Simulation summary

hybrid DFT (HSE06) run on 3R-moly disulfide, Y_Mo (remark: a charge may not be stable; not checked against measurements) finished: lowest value of q among the stable charge states = -3 e
r2SCAN+rVV10 with HSE06 band edges run on zinc-blende indium monoantimonide, Cu_In (remark: a charge may not be stable; a further charge may be stable; this method missed its lab check) finished: lowest value of q among the stable charge states = -2 e
DD-RSH-CAM run on MgAl2O4 spinel (Fd-3m), Na on Mg's site (remark: a lower state may be missing; a further charge may be stable; this method missed its lab check) finished: lowest value of q among the stable charge states = -1 e
DD-RSH-CAM run on YAl3N4 (Cm, monoclinic), Cr_Y, atomically ordered alloy (remark: this method missed its lab check) finished: lowest value of q among the stable charge states = -1 e
r2SCAN with HSE06 band edges run on GeSi3 (P-4m2, tetragonal), Pd_Ge, atomically ordered alloy (remark: a charge may not be stable; this method missed its lab check) finished: lowest value of q among the stable charge states = -1 e
hybrid DFT (HSE06) run on ZB indium monophosphide, Ru_i (remark: a lower state may be missing; this method missed its lab check) finished: lowest value of q among the stable charge states = 0.00 e
DD-RSH-CAM run on wurtzite cadmium monosulfide (P6_3mc, hexagonal), Ge_S (remark: a further charge may be stable; a charge may not be stable) finished: lowest value of q among the stable charge states = -2 e
DD-RSH-CAM run on rutile tin(IV) oxide, Gd_Sn (remark: a lower state may be missing; a further charge may be stable; this method missed its lab check) finished: lowest value of q among the stable charge states = -1 e
DD-RSH-CAM run on 2H-tungsten(IV) selenide, Cd_W finished: lowest value of q among the stable charge states = -2 e
hybrid DFT (HSE06) run on HfO2 (Pca21), interstitial Ru (remark: a lower state may be missing; this method missed its lab check) finished: lowest value of q among the stable charge states = -2 e
DD-RSH-CAM run on In3AlAs4 (P-43m), interstitial Mo, an ordered alloy (remark: a lower state may be missing; a further charge may be stable; this method missed its lab check) finished: lowest value of q among the stable charge states = 0.00 e
hybrid DFT (HSE06) run on rhombohedral barium metatitanate, Cr_Ba (remark: a further charge may be stable; this method missed its lab check) finished: lowest value of q among the stable charge states = 0.00 e
r2SCAN with HSE06 band edges run on β-moly disilicide (P6_222, hexagonal), Se_Si (remark: this method missed its lab check) finished: lowest value of q among the stable charge states = 0.00 e
DD-RSH-CAM run on 2H-molybdenum(IV) telluride (P6_3/mmc, hexagonal), Ge_Te (remark: a charge may not be stable; a lower state may be missing; a further charge may be stable) finished: lowest value of q among the stable charge states = -1 e
r2SCAN with HSE06 band edges run on cubic Y2O3 (Ia-3), interstitial Zn (remark: a lower state may be missing; the guest may have taken a host atom's site; a further charge may be stable) finished: lowest value of q among the stable charge states = -2 e
hybrid DFT (HSE06) run on zinc-blende gallium monophosphide, Ge_Ga (remark: a lower state may be missing; a charge may not be stable; a further charge may be stable; this method missed its lab check) finished: lowest value of q among the stable charge states = -1 e
hybrid DFT (HSE06) run on corundum (aluminum(III) oxide), N_i (remark: a lower state may be missing; the guest may have taken a host atom's site; a further charge may be stable; this method missed its lab check) finished: lowest value of q among the stable charge states = -3 e
r2SCAN with HSE06 band edges run on calcium difluoride (Fm-3m, cubic), Sc_Ca (remark: a charge may not be stable; this method missed its lab check) finished: lowest value of q among the stable charge states = -2 e
DD-RSH-CAM run on beta-trisilicon tetranitride, Rh_Si (remark: the carriers may be the host's own; a charge may not be stable) finished: lowest value of q among the stable charge states = -5 e
DD-RSH-CAM run on α-quartz silicon(IV) oxide (P3_221, trigonal), C_i (remark: a lower state may be missing; this method missed its lab check) finished: lowest value of q among the stable charge states = -2 e
r2SCAN with HSE06 band edges run on wurtzite beryllium monoxide, N_O (remark: this method missed its lab check) finished: lowest value of q among the stable charge states = -1 e
hybrid DFT (HSE06) run on hexagonal La2O3 (P-3m1), Ti on La's site (remark: a charge may not be stable; a further charge may be stable; this method missed its lab check) finished: lowest value of q among the stable charge states = -5 e
DD-RSH-CAM run on Ge4Se3S (P-1, triclinic), As_i, atomically ordered alloy (remark: a lower state may be missing; a further charge may be stable; this method missed its lab check) finished: lowest value of q among the stable charge states = -1 e
hybrid DFT (HSE06) run on zinc-blende GeSi, Mn_Ge (remark: a charge may not be stable; this method missed its lab check) finished: lowest value of q among the stable charge states = -2 e